DFT results

With r2SCAN, we obtain for CdSn4O5 [I-4m2] (on the lattice of CdZn4O5) a density of states N(E) averaged over approximately E$_{F}$ ± 0.2 eV of 0.207 states/eV per atom.
With r2SCAN, we obtain for rhombohedral Sc$_{2}$TeSe [R$\bar{3}$m] a density of states N(E) averaged over approximately E$_{F}$ ± 0.2 eV of 0.554 states/eV per atom, a mean Fermi speed of 3.252 10⁵ m/s, an unscreened plasma energy averaged over polarisation directions of 2.969 eV, a ħω_p,ab of 3.420 eV, a c-axis Drude plasma frequency of 1.745 eV and a mean ρ$_{0}$ × λ over crystal directions of 22.28 10⁻¹⁶ Ω m².
Calculations on cubic TiCu$_{2}$Al [Fm$\bar{3}$m] (+1.6% (001) biaxial strain) with PBEsol yield a density of states N(E) averaged over approximately E$_{F}$ ± 0.2 eV of 0.429 states/eV per atom, a mean Fermi speed of 4.858 10⁵ m/s, an energy difference ΔE with respect to the unstrained lattice of 2.540 meV atom⁻¹ and a mean in-plane normal stress in the tension-positive convention of 2.233 GPa.
With rev-vdW-DF2, we obtain for TaWSe3Te [P3m1] a density of states N(E) averaged over approximately E$_{F}$ ± 0.2 eV of 0.564 states/eV per atom.